RhCo2Sn (space group P4/mmm); optB88-vdW; V/N: 14 A^3/atom
TiSn3O8 (space group Immm); DFT-HSE06; ΔE_f: -2.0 eV per atom
Hf3VC4 (space group I4/mmm), fixed Hf3TaC4 cell; PBEsol+DMFT; maximum dynamically screened moment of a d shell in the paramagnetic state: 0.285 Bohr magnetons; highest instantaneous on-site magnetic moment of the d electrons: 1.771 Bohr magnetons; mass enhancement m*/m: 1.173
CaC2-type yttrium dicarbide, uniaxial [110] strain of +2%, laterally clamped; N12; lowest zone-centre optic mode frequency (negative when imaginary): 295.4 1/cm